K4AgAu3C8 (Fmmm) was studied in HSE06, where its energy of mixing from KAgC2 and KAuC2 in the P42/mmc structure equals -0.336 meV/atom.